Calculated properties

formula  space group  method  Re εr at 633 nm wavelength  optical dielectric constant (imaginary part, 633 nm)
monoclinic PdIrLa4  P21/m  r2SCAN  -7.2  14